r2SCAN meta-GGA run on NaSb3Te2 (P-3m1, No. 164) finished: volume per atom = 31 Å³/atom
r2SCAN meta-GGA run on MgCu5Cd4 (P4/m, No. 83) finished: volume per atom = 16 Å³/atom